{"compound": "Si2N2O", "space_group": "Cmc21", "system": "Fe on Si's site, charge +1, spin 3/2, about C1 symmetry, nucleus: N with 2 Si at 1.76 to 1.77 Å and 1 Fe at 1.79 Å, 1.79 Å from the atom with the most spin", "method": "r2SCAN on HSE06 geometries", "remark": "the ground state is unsure; in a test radical the isotropic part was over 25% off the all-electron value", "isotropic ¹⁴N hyperfine coupling a [MHz]": 1.38, "axial ¹⁴N hyperfine coupling b (A∥ = a + 2b) [MHz]": -2.61}
{"compound": "β-N4Si3", "space_group": "P63/m", "system": "(C_Si–C_N) defect complex, charge +2, spin 1/2, on the N site with 3 Si at a mean 1.73 Å, about Cs symmetry, nucleus: N with 1 C at 1.44 Å and 2 Si at 1.74 Å, 1.44 Å from the atom with the most spin", "method": "r2SCAN on HSE06 geometries", "remark": "in a test radical the isotropic part was over 25% off the all-electron value", "isotropic ¹⁴N hyperfine coupling a [MHz]": -2.07, "axial ¹⁴N hyperfine coupling b (A∥ = a + 2b) [MHz]": 2.06}
{"compound": "wurtzite AlN", "system": "(v_Al–O_N) defect complex, charge 0, spin 1, about Cs symmetry, nucleus: N with 3 Al at 1.87 to 1.88 Å, with the most spin, mean of 2 alike", "method": "PBEsol on HSE06 geometries", "isotropic ¹⁴N hyperfine coupling a [MHz]": 10.1, "axial ¹⁴N hyperfine coupling b (A∥ = a + 2b) [MHz]": 13.9, "quadrupole coupling eQVzz/h of ¹⁴N [MHz]": 3.98, "net spin on the atom (in its Voronoi cell) [electrons]": 0.625}
{"compound": "BN", "space_group": "F-43m", "system": "C on B's site, charge 0, spin 1/2, about C3v symmetry, nucleus: N with 3 B at 1.49 Å, 2.04 Å from the atom with the most spin", "method": "DD-PBE0 on HSE06 geometries", "remark": "this charge is never the stable one", "isotropic ¹⁴N hyperfine coupling a [MHz]": 77.9, "axial ¹⁴N hyperfine coupling b (A∥ = a + 2b) [MHz]": 10.8, "quadrupole coupling eQVzz/h of ¹⁴N [MHz]": -1.44, "net spin on the atom (in its Voronoi cell) [electrons]": 0.193}
{"compound": "hexagonal GaN", "system": "(N_i–Al_Ga) defect complex, charge +2, spin 1/2, about C1 symmetry, nucleus: N with 1 N at 1.18 Å and 2 Ga at 2.06 to 2.12 Å, 1.18 Å from the atom with the most spin", "method": "DD-PBE0 on HSE06 geometries", "isotropic ¹⁴N hyperfine coupling a [MHz]": 1.88, "axial ¹⁴N hyperfine coupling b (A∥ = a + 2b) [MHz]": 16.6, "quadrupole coupling eQVzz/h of ¹⁴N [MHz]": 4.30, "net spin on the atom (in its Voronoi cell) [electrons]": 0.270}